DFT results

| Compound | Space group | System | Functional | Calculated band-gap energy [eV] | experiment |
|---|---|---|---|---|---|
| ilmenite-type CuVO₃ | R3̄ | - | DD-RSH-CAM with spin-orbit coupling | 1.63 | - |
| Mg8Ge8As12P3N | C2 | start: r²SCAN | GW (G0W0 from r2SCAN) | 1.70 | - |
| Zn₁₆NbSi₁₅O₄₈ | P1 | - | HSE | 1.69 | - |
| Sc3InS6 | R3 | - | HSE | 2.39 | - |
| β-osmium tetraphosphide | - | - | HSE | 2.02 | band gap 0.6 eV (h, triclinic, powder, 450 to 500 K, thermal gap, twice the resistivity activation energy, resistivity vs temperature) |
| Tl2Ti2O7 | Fd-3m | - | r²SCAN | 0.00 | - |
| Sr16Nb7VO24N8 | Amm2 | - | HSE | 1.51 | - |
| Zn₈Al₁₅BO₃₂ | R3̄m | - | r2SCANh | 5.72 | - |
| Cu3Ta22S36 | Cm | - | r²SCAN | 0.00 | - |
| SrCu₄P₃ | P4/mmm | - | r²SCAN | 0.00 | - |
| K₂NaBP₂ | C2/m | - | HSE06+D3 | 2.59 | - |
| ScAlCO | P63mc | - | GW (G0W0 from r2SCAN) | 2.57 | - |
| ZnGaAsS | R3m | - | DD-r2SCANH with spin-orbit coupling | 2.05 | - |
| AgCuHgSnTe4 | I-4 | - | HSE06+D3 | 0.43 | - |
| SiTeS | C2/m | - | HSE | 2.45 | - |
| Au₂(SeO₃)₂(SeO₄) | Cmc2₁ | - | HSE | 2.67 | - |
| Ca₇AlIr₁₆O₄₈ | Cm | - | HSE | 1.14 | - |
| Cu₂SnBr₆ | R3̄ | - | HSE | 1.37 | - |
| palladium sulfite | C2/m | - | G0W0 with spin-orbit coupling | 2.56 | - |
| Sc₁₁Ga₂₀OsO₄₈ | P1 | - | HSE | 2.99 | - |
| HgCd2O3 | R-3m | - | HSE | 1.31 | - |
| Hf₂N₂S | P3̄m1 | - | r²SCAN | 1.18 | - |
| Sc₂Ir₅SiB₂ | P4/mbm | - | r²SCAN | 0.00 | - |
| LuAg8Zn16Ga7S32 | I-42m | - | r2SCANh | 2.71 | - |
| Ti₃SnO₈ | Cmmm | - | G0W0 with spin-orbit coupling | 3.45 | - |
| m = 4 monophosphate tungsten bronze W₂O₄(PO₄) | - | - | HSE | 0.00 | - |
| Ca₂Ti₃O₈ | C2/m | - | HSE | 4.42 | - |
| RbGdHgSe₃ | Cmcm | - | HSE | 2.22 | - |
| LiZr2(PO4)3 | P21/c | - | HSE | 6.36 | - |
| La2NiO4 | I4/mmm | no spin | r²SCAN | 0.00 | La2NiO4 (K2NiF4 type, I4/mmm): band gap 4.0 eV |
| SrMg₇Cd₂₄Te₃₂ | Fmm2 | - | HSEsol | 1.81 | - |
| antimony selenide | P3̄1m | - | r²SCAN | 2.23 | Sb2Se3 (Pnma): band gap 1.16 eV (indirect, optical absorption threshold) |